Simulation summary

| Compound | System | Method | Remark | Result |
|---|---|---|---|---|
| polar orthorhombic (Pca21) HfO2 with Y on 12.5% of the cation sites and compensating vacancies on 3.12% of the O sites | (001) film at -2% biaxial strain, one quasi-random Hf28Y4O62 cell, lowest unconstrained path found for polarization reversal in 32 formula units | r2SCAN+rVV10 | - | saddle-point volume per cation site 32.88 Å³; calculated bandgap energy (at the transition state) 4.53 eV |
| prereactive complex in the gas-phase abstraction reaction of YCl3 with CH3 forming YCl2 and CH3Cl | S = 1/2 | ωB97M-V//ωB97X-D3(BJ) | not checked against measurements | enthalpy minus the summed enthalpies of the isolated reactants, all at 298 K -49.7 kJ/mol |
| F2 on hydroxylated wurtzite ZnO (10-10) with 3.0 on-top OH, 3.0 bridging OH and 3.0 co-adsorbed H2O molecules per nm² | coverage 0.75 per nm², reacted: split into OHF (with OH from the surface, unbound) and F (on Zn), 1 F-F bond opened | rev-vdW-DF2//r2SCAN+rVV10 | not checked against measurements; other products may be lower | adsorption energy of the reacted state relative to the gas-phase molecule (negative if exothermic) -2.11 eV |
| IrO2 (110) surface, no adsorbates | etch step *OH + *OH → *O + H2O(g) (H2O forming from OH and a neighbouring OH; once the site has reacted with 2 HCl), 1.20 nm² slab cell | r2SCAN+rVV10 | - | O-H separation at the saddle point (bond formed in the reaction) 1.32 angstrom; interatomic O-H distance in the activated complex (bond cleaved by the reaction) 1.20 angstrom; O-Ir distance at the transition state, a bond that the reaction breaks, shorter of two 2.07 angstrom; O-Ir interatomic distance at the saddle point, longer of two bonds the reaction breaks 3.19 angstrom; lower bound on the magnitude of the transition-state imaginary frequency 1414 1/cm |
| GaP (F-43m) at a substitutional Be doping level of 3.9×10²⁰ cm⁻³ (Ga-site dopant fraction x = 1.56%) | periodic neutral impurities, r2SCAN lattice of the undoped host | r2SCAN | not checked against measurements | average relative lattice constant change expected on relaxing the supercell -0.146 %; dopant-induced linear strain normalized to dopant density -3.78 Å³; calculated strain-only band gap change ΔE_g on doping -0.007 eV |
| an extra Ta atom in organosilicate glass (SiCOH) with CH2 as a quarter of its bridges | mean over cells' lowest sites | r2SCAN+rVV10 on r2SCAN geometries | not checked against measurements; the glass is a bond-switching model | ε(+3/+2) − E_v 0.20 eV; ε(+2/+1) − E_v 0.82 eV; ε(+1/0) − E_v 2.67 eV |
| rutile GeO2 | As–N defect pair (As_Ge–N_O), charge +1, spin 1/2, about Cs symmetry, nucleus: As with 5 O at 1.81 to 1.86 Å and 1 N at 1.88 Å, part of the defect, 1.88 Å from the atom with the most spin | r2SCAN on HSE06 geometries | the isotropic part lacks core polarization; in a test radical the isotropic part was over 25% off the all-electron value | A_iso(⁷⁵As) -85.7 MHz; ⁷⁵As anisotropic HFCC (A∥ − A_iso)/2 -4.20 MHz |
| Ru(0001)-(1×1)-H with H in all fcc hollows | C atom (in C12H33HfN4, which has no bond to the surface; bonded to 3 H and C; one of 4 alike) of reacted Hf(NEtMe)4 (turned into C12H33HfN4 (with H from the slab, with no bond to the surface)), at a coverage of 0.63/nm² | r2SCAN+rVV10 | other products may be lower | d(C–H) 1.09 angstrom; bonded C–C distance 1.51 angstrom; height z (z = 0 at the top heavy atom of the adsorbate-free surface) 3.9 angstrom |
| scission of the Si-N bond of Si(OH)3-NHSiH3 (a Si3N4 model cluster) by HF2⁻ in aqueous solution | plus 6 explicit H2O, etchant conc. 1 M, proceeding associatively on a path other than the lowest found | ωB97M-V/C-PCM//B3LYP-D4 | this method missed its lab check; ωB97M-V's Si-N barriers are far below those from measured etch rates | Gibbs free energy barrier at 25 °C (largest rise from the reactants or any preceding minimum) 57.1 kJ/mol |
| extra gold atom in CH2-bridged organosilicate glass (SiCOH) with a CH2 bridge fraction of 0.25 | charge state +2, E_F at midgap, averaged over the lowest-energy site of each cell | PBEsol on r2SCAN geometries | not checked against measurements; the glass is a bond-switching model; charge or spin leaves the guest in some cells | insertion energy relative to bulk Au 6.70 eV; incorporation energy relative to an isolated Au atom 2.97 eV |
| hydroxylated m-HfO2(001) surface with 7.6 nm⁻² of bridging OH | reaction O-H* + O-Zr(C5H5)(NMe2)2* → (O)2Zr(C5H5)(NMe2)* + HNMe2 (later ligand exchange; following O-H* + ZrCp(NMe2)3 → O-Zr(C5H5)(NMe2)2* + HNMe2; the grafted Zr is bonded to two O and one OH of the surface), A_cell = 1.06 nm² | r2SCAN+rVV10 | - | outward dipole of the supercell after the reaction and removal of any gaseous by-product, minus that of the pre-reaction surface -0.07 e Å |
| extra Ni atom in OSG (SiCOH) with a methyl group on every Si | energetically preferred site of each cell, arithmetic mean over cells | r2SCAN+rVV10 on r2SCAN geometries | not checked against measurements; the glass is a bond-switching model | ε(+2/+1) − E_v 0.75 eV; ε(+1/0) − E_v 3.13 eV; ε(0/-1) − E_v 4.97 eV |